Computed values

| formula | system | functional | remark | log10 of the rate constant in cm³ molecule⁻¹ s⁻¹ (100 °C, high-pressure limit) | log10 of the rate constant in cm³ molecule⁻¹ s⁻¹ (200 °C, high-pressure limit) | log10 of the rate constant in cm³ molecule⁻¹ s⁻¹ (300 °C, high-pressure limit) | log10 of the rate constant in cm³ molecule⁻¹ s⁻¹ (400 °C, high-pressure limit) |
|---|---|---|---|---|---|---|---|
| the gas-phase protolysis InCp + CH3C(O)OH → In(CH3C(O)O) + CpH | - | transition-state theory with Eckart tunneling on PBE0-D3(BJ)//ωB97X-D3(BJ) | the same calculation in ωB97M-V missed its lab check on rates | -19.2 | -18.2 | -17.5 | -17.0 |
| gas-phase silyl group transfer between SiH2I2 and Si2Cl6 producing SiH2ISiCl3 and SiCl3I | - | transition-state theory with Eckart tunneling on r2SCAN-D4//ωB97X-D3(BJ) | not checked against measurements; a lower saddle may exist | -56.5 | -47.8 | -42.1 | -38.1 |
| gas-phase reaction of CrO2Cl2 with CH3CH(CH3)OH giving CrO2(CH3CH(CH3)O)Cl and HCl | - | transition-state theory with Eckart tunneling on PW6B95-D3(BJ)//ωB97X-D3(BJ) | the same calculation in ωB97M-V missed its lab check on rates | -22.8 | -21.3 | -20.2 | -19.5 |
| gas-phase abstraction Ru(PhEt)(chd) + F → Ru(cyclo[C(CHCH3)CHCHCHCHCH])(chd) + HF | PhEt: ethylbenzene, chd: 1,3-cyclohexadiene | transition-state theory with Eckart tunneling on PBE0-D3(BJ)//ωB97X-D3(BJ) | not checked against measurements; in ωB97M-V at 300 °C it's limited by collisions, so only an upper bound; overstated, as the saddle lies below the reactants | -9.3 | -9.2 | -9.2 | -9.2 |
| gas-phase reaction Ru(acac)2(CO) + SiH3NHSiH3 → RuH(N(SiH3)2)(acac)2(CO) | second reactant: a molecular model of an imide bridge; surface modeled: silicon nitride; acac: acetylacetonate | transition-state theory with Eckart tunneling on ωB97M-V//ωB97X-D3(BJ) | not checked against measurements | -33.5 | -29.8 | -27.4 | -25.7 |
| gas-phase protolysis of the rhodium hexafluoroacetylacetonate Rh(hfac)(CO)2 by HCOOH to Rh(HCOO)(CO)2 + enol Hhfac | Hhfac: hexafluoroacetylacetone (enol), hfac: hexafluoroacetylacetonate | transition-state theory with Eckart tunneling on ωB97M-V//ωB97X-D3(BJ) | this method missed its lab check on rates; part of the path wasn't followed, so the barrier may be higher | -16.8 | -16.1 | -15.7 | -15.4 |
| the gas-phase oxidative addition PtCl2(CO)2 + HBr → PtHBrCl2(CO)2 | - | transition-state theory with Eckart tunneling on r2SCAN-D4//ωB97X-D3(BJ) | the same calculation in ωB97M-V missed its lab check on rates; may be far slower at low pressure | -35.3 | -30.6 | -27.6 | -25.5 |
| gas-phase formation of TiCl2I2 and HCl from TiCl3I and HI by protonolysis | - | transition-state theory with Eckart tunneling on PBE0-D3(BJ)//ωB97X-D3(BJ) | the same calculation in ωB97M-V missed its lab check on rates | -20.4 | -18.9 | -17.8 | -17.0 |